Simulation summary

- silicon-I, complex of Te at a substitutional site and a F interstitial defect (Te_Si–Fᵢ), charge +1, atom: F with 1 Si at 1.71 Å, part of the defect: PBEsol ΔSCF on r2SCAN geometries (remark: such values missed their lab check, which had only other elements; one k-point can split like atoms by about 0.3 eV) F 1s core-level shift with respect to the fluorine interstitial in the +1 charge state -2.57 eV
- zinc-blende indium(III) phosphide (space group #216), indium–phosphorus divacancy (VIn–VP), charge -1, spin 1/2, about C3v symmetry, nucleus: P with 4 In at 2.56 Å, 6.33 Å from the atom with the most spin, mean of 3 alike: PBEsol on HSE06 geometries (remark: this charge is never the stable one) spin-up minus spin-down electron count in the atom's Voronoi cell 0.008 electrons
- gas-phase dissociation InEt2Cl → InEt2 + Cl: CCSD(T)//ωB97X-D3(BJ) (remark: not checked against measurements) bond dissociation energy D_0 4.35 eV
- bixbyite indium(III) oxide, Pb-on-In substitution (PbIn), 24d Wyckoff site with 6 oxygen neighbors, average site–O distance 2.19 Å: DFT-HSE06 closest lead–oxygen distance, charge state +1 2.13 angstrom, off-center distance of the Pb dopant, charge state +1 0.01 angstrom
- the aqueous equilibrium C4H8NO4⁺ ⇌ C4H7NO4 + H⁺, ligand, in any protonation state: iminodiacetate: PBE0-D3(BJ)/SMD//B3LYP-D4 with 12 explicit outer waters (remark: the method's mean absolute error on like measurements is 1.6 log units) ionisation constant pKa at 25 °C 0.0
- H⁺ release on reaction of aqueous [Si(C₂O₄)(OH)₃]⁻ with H₂O to form [Si(C₂O₄)(OH)₄]²⁻, ligand, in any protonation state: oxalate: r2SCAN-D4/SMD//B3LYP-D4 with no outer waters and a literature proton hydration energy (remark: the same calculation in ωB97M-V/SMD missed its lab check; the method's mean absolute error on like measurements is 4.0 log units) ionisation constant pKa at 25 °C 13.8
- amorphous mixed oxide of indium, gallium and zinc in the atomic proportions 1:3:6, O atom (neighbours Ga at 1.82 Å (which has 4 O), Zn at 1.87 Å (4 O), Zn at 1.90 Å (4 O); 2.68 Å from the defect) at interstitial H (charge -1; as H on metal; nearest metals Zn at 1.6 Å, Zn at 1.6 Å, In at 2.7 Å, Zn at 3.1 Å and Zn at 3.2 Å): HSE06 ΔSCF on r2SCAN geometries (remark: not checked against measurements; a learned potential made the glass; usually not the lowest form at this charge; includes a lasting rearrangement of the glass; without the cell's charged background, about 0.2 eV higher per unit of positive charge) O 1s core-level binding energy shift relative to the O average in the defect-free film -0.63 eV
- intermetallic Cu₃Au (space group #221), (111) superlattice intrinsic stacking fault, fault vector 1/3[1̄1̄2], 3% compressive strain normal to the plane, including work against the constant stress: DFT-r2SCAN (remark: rough) dilatation normal to the fault plane 0.00 angstrom
- β-ZrF₄ (100) surface, reaction Zr(acac)* + F* + Sn(acac)2(g) → Zr(acac)2* + SnF(acac)(g) at a top Zr atom (originally bonded to 6 F), cell area 1.54 nm²: r2SCAN+rVV10 (remark: not checked against measurements; crowded by its periodic images) ligand-uptake reaction energy -0.63 eV
- single Au adatom on θ-TaN(0001), with a full layer of NH in the places of the next N: RPBE (remark: the same calculation in r2SCAN+rVV10 missed its lab check on metal adatoms; an idealized termination) adsorption energy relative to the free atom (negative = bound) -0.767 eV
- bare molybdenum(110), tetrakis(dimethylamido)molybdenum adsorbed, supercell area of 1.12 nm²: transition-state theory on r2SCAN+rVV10 (remark: the adsorbed molecule has a nearly broken bond) activation energy for molecular desorption from the Arrhenius equation at 250 °C 4.29 eV, log10(A_des / s⁻¹) for molecular desorption at 250 °C 22.2, log10[k_des,mol (s⁻¹)] at 150 °C -28.9, log10[k_des,mol (s⁻¹)] at 250 °C -19.1, log10[k_des,mol (s⁻¹)] at 350 °C -12.5, log10[k_des,mol (s⁻¹)] at 450 °C -7.8
- gaseous RuF(CO)3, name: tricarbonylfluororuthenium: ωB97M-V//ωB97X-D3(BJ) 2S+1 (ground state) 2
- surface-hydroxylated m-HfO₂(1̄11) (2.3 OH_t and 2.3 OH_br per nm²), O atom (in C9H17HfN2O3; bonded to O and C; one of 2 alike) of the adsorbed product of the step O-Hf(C5H5)(NMe2)2* + O3 → O-Hf(NMe2)2(C5H5O3)* (earlier: HfCp(NMe2)3 binds at O-H and loses NMe2 as HNMe2), surface coverage 0.76 nm⁻²: HSE06 ΔSCF on r2SCAN+rVV10 geometries (remark: its lab check passed, but had no case like this; the product may have lower forms; less sure, as electrons probably drifted into a level that the hole pulls down) O 1s XPS binding energy referred to the vacuum level of the surface before adsorption and calibrated to a single measured peak 538.55 eV, ΔBE(O 1s) vs. the substrate peak 3.35 eV
- the reaction AlH2(Cp)* → AlH(Cp)* + H* on Al-terminated γ-TiAl(110): rev-vdW-DF2 (remark: this method puts whole depositions too far uphill; a bond is so stretched that an adsorbate may be little more than its pieces) energy change of the surface reaction, each species adsorbed on its own -0.31 eV
- nickel monoaluminide (space group #221), vacancy-mediated Mg diffusion, Ni-site substitutional–vacancy pair, vacancy also on the Ni site: optB86b-vdW on r2SCAN geometries (remark: not checked against measurements) binding energy of the solute–vacancy pair (positive values mean binding) 0.10 eV
- 3-atom Mo cluster on TiN(111) capped by 1 ML F occupying the N sites of the following layer, lowest-lying isomer found, unreacted with the support: RPBE (remark: the same calculation in r2SCAN+rVV10 missed its lab check; rests on an intact structure that is metastable against reacting with the surface; a cluster changed between flat and heaped in this method; an idealized termination) binding energy per atom relative to isolated adatoms (positive = bound) 2.01 eV, E_detach (one atom to an isolated adatom) 2.41 eV, formation energy per atom relative to the bulk metal 3.63 eV, average energy per atom needed to remove all atoms of the cluster from the surface to vacuum as free atoms 2.02 eV
- alpha-quartz silicon dioxide (space group #154), complex of an O interstitial and an O interstitial (Oᵢ–Oᵢ), charge-state-specific ground-state geometry: DFT-HSE06 (remark: the supercell may bias an open shell's anisotropy; not checked against measurements) lowest principal value of the force dipole tensor at defect charge q = -1, Fermi level at the top of the valence band (positive when it dilates the crystal) 5.3 eV, elastic dipole tensor, middle principal component, q = -1, EF at VBM, positive if the defect expands the lattice 7.2 eV, largest principal value of the elastic dipole tensor in charge state -1 with the Fermi level at the VBM (positive for lattice expansion) 12.3 eV
- bare cobalt(0001), reaction MoO2Br2 → MoO2Br* + Br*, supercell area of 0.84 nm²: optB88-vdW//r2SCAN+rVV10 (remark: not checked against measurements) ΔEr for forming the adsorbed products from the non-interacting reactants, with the surface annealed -2.88 eV
- the gas-phase reaction ZnMe(SiMe3) → ZnMe + SiMe3: a collision-limit estimate on r2SCAN-D4//PBE0-D3(BJ) (remark: not checked against measurements) log10 of the upper limit to the high-pressure-limit rate constant (s⁻¹) at 200 °C -10.9, log10 of the upper limit to the high-pressure-limit rate constant (s⁻¹) at 300 °C -5.8, log10 of the upper limit to the high-pressure-limit rate constant (s⁻¹) at 400 °C -2.2
- Mn at the Σ5 (210)[001] symmetric tilt grain boundary in fcc Ir, substituting for Ir, 3.03 solute atoms per nm²: DFT-r2SCAN shortest Mn-Ir contact 2.82 angstrom, net atomic charge of the Mn solute from Bader analysis 1.04 e, increase in normal expansion over the pure, solute-free grain boundary 0.04 angstrom, magnetic moment of the Mn solute 3.98 μ_B
- LiCaGe₂ (lithium calcium germanide) (space group #62), after r2SCAN structural relaxation, unit cell with b < a < c: r2SCAN+SOC ⟨vF⟩ 4.58 ×10⁵ m/s
- amorphous mixed oxide of indium, gallium and zinc in the atomic proportions 1:1:2, In atom (bonded to 6 O; to 5 O without the defect; 2.55 Å from the defect) at interstitial H (charge -1; as a hydroxyl; nearest metals Zn at 2.3 Å, Zn at 2.4 Å, In at 2.5 Å, Zn at 2.8 Å and Zn at 3.1 Å): DFT-r2SCAN (remark: not checked against measurements; a learned potential made the glass; metals trap two of the electrons, and in HSE06 such forms are almost never as stable as charge +1; without the cell's charged background, about 0.2 eV higher per unit of positive charge; with the core hole its sign may differ) In 1s binding energy shift in the initial-state approximation, relative to the In mean in the pristine film -0.43 eV, initial-state In 1s core-level binding energy shift relative to the same atom in the defect-free structure -0.57 eV
- bare Ru(0001), reaction AlCl3 → AlCl2* + Cl* at a full inhibitor layer of (dimethylamino)trimethylsilane (bound by SiMe3(NMe2) → SiC5H14N* + ½ H2; 1.9 per nm²), 1.57 nm² cell: rev-vdW-DF2//r2SCAN+rVV10 (remark: not checked against measurements; the inhibitors move aside, over an unknown barrier) E(adsorbed products) − E(separated reactants) -1.85 eV
- dititanium nitride (space group #136), vacancy-mediated Co diffusion, Ti-site substitutional–vacancy pair, vacancy also on the Ti site: HSE06 on r2SCAN geometries (remark: a hybrid on so coarse a k-mesh is unreliable in a metal) m_Co at the TS 1.85 μ_B
- amorphous mixed oxide of indium, gallium and zinc in the atomic proportions 3:1:1, In atom (bonded to 5 O; 3.74 Å from the defect) at an O vacancy holding one H (charge -1; as H on metal; the missing O was bonded to 2 In and 2 Zn; nearest metals Ga at 1.6 Å, In at 1.6 Å, Zn at 2.1 Å, Ga at 3.2 Å and Zn at 3.4 Å): HSE06 on r2SCAN geometries (remark: such values missed their lab check, which had only other elements; a learned potential made the glass; it may ionize in a larger cell; metals trap two of the electrons, and in HSE06 such forms are almost never as stable as charge +1) ¹¹⁵In C_Q 332 MHz
- InGaZnO4 (space group P2/m), Sn on In's site next to a vacancy of Ga, Ga and Zn ordered in rows, charge -1, spin 1/2, on the In site with 6 O at a mean 2.19 Å, about C1 symmetry, nucleus: Zn with 4 O at 1.95 to 2.01 Å, 1.98 Å from the atom with the most spin: DD-PBE0 on HSE06 geometries (remark: the sign means little, as η is near 1) quadrupole coupling constant of ⁶⁷Zn -11.3 MHz
- gaseous Ga(OEt)2, name: diethoxogallium: r2SCAN-D4//ωB97X-D3(BJ) (remark: not checked against measurements) vertical ionization energy 7.98 eV, adiabatic ionization potential 7.01 eV, EA (vertical) 1.46 eV, adiabatic electron affinity 2.14 eV, anion vertical detachment energy 2.58 eV
- amorphous In-Ga-Zn oxide (In:Ga:Zn = 3:1:2), O atom (bonded to 3 In and 1 Ga at 2.10 to 2.36 Å), defect-free, quenched sample 4: HSE06 on r2SCAN geometries (remark: such values missed their lab check; a learned potential made the glass) ¹⁷O NMR quadrupolar coupling parameter C_Q -3.49 MHz
- gas-phase dissociative electron attachment e⁻ + Ru(cod)(CO)3 → Ru(cod)(CO)2⁻ + CO, cod: 1,5-cyclooctadiene: r2SCAN-D4//ωB97X-D3(BJ) (remark: not checked against measurements) 0 K thermochemical limit for the reaction 0.30 eV
- gaseous RuI2(CO)⁻, doublet, anion of: carbonyldiiodoruthenium: ωB97X-D3(BJ) q_Hirshfeld(Ru) 0.06 e, Hirshfeld atomic charge of each I -0.40 e, Hirshfeld partial charge on the carbonyl (CO) ligand -0.26 e, Hirshfeld spin population on the Ru atom 0.93, Hirshfeld Nα − Nβ for each I atom 0.06, spin population (Hirshfeld) of coordinated CO -0.05
- stepped (0001̄) surface of 4H-SiC (bilayer step height), all other surface sites capped by H, reaction SiCl2(g) → SiCl2* (addition to dangling bonds; the Si atom bridges the two sites) at an atom of a step's edge and the lower terrace's nearest (bare Si and bare C), surface supercell of 2.62 nm²: r2SCAN+rVV10 (remark: not checked against measurements) overall reaction energy, from the separated reactants to the product -4.09 eV
- amorphous In-Ga-Zn oxide (In:Ga:Zn = 10:1:1), O atom (bonded to 3 In and 1 Ga; 2.88 Å from the defect) at an O vacancy holding one H (charge -1; as H on metal; the missing O was bonded to 3 In and 1 Zn; nearest metals In at 1.7 Å, In at 2.0 Å, In at 2.3 Å, In at 3.5 Å and In at 3.9 Å): LAK on r2SCAN geometries (remark: such values missed their lab check; a learned potential made the glass; it may ionize in a larger cell; metals trap two of the electrons, and in HSE06 such forms are almost never as stable as charge +1) ¹⁷O NMR quadrupolar coupling parameter C_Q -3.03 MHz